formula; symmetry; method; remark; enthalpy of formation [eV per atom]; experiment
cubic GeTe; Fm-3m; PW91; -; -0.08; GeTe (R3m): formation enthalpy -7.8 kcal/mol (298 K)
O6RuSnSr2; I4/m; r²SCAN; -; -2.25; -
O6Se2TiZr3; Pm; MACE-MPA-0+D3(BJ) (machine-learned potential); -; -2.75; -
O6SnSr2Zr; P4/mmm; LDA; doubtful: it includes the strain energy of another functional's geometry; -3.16; -
In2Sb2SeTe5; Cm; PBE+D3(BJ); -; -0.21; -
Ga2O4Pb; Ama2; PW91; doubtful: it includes the strain energy of another functional's geometry; -1.62; -
rocksalt gallium telluride; Fm-3m; LDA; doubtful: it includes the strain energy of another functional's geometry; -0.22; GaTe (C2/m): formation enthalpy -78 kJ/mol (298 K, calorimetry)
AuFeSi2; Pmn2_1; GGA-PBE; -; -0.10; -
CaO6PbZr2; I-42m; r²SCAN; -; -3.16; -
PtPdSn2; P-3m1; r²SCAN; doubtful: it includes the strain energy of another functional's geometry; -0.58; -
CdGeO2; Pnma; SevenNet-0 (machine-learned potential); doubtful: it includes the strain energy of another functional's geometry; -1.05; -
Ag2CuSn; Pmm2; GGA-PBE; -; 0.04; -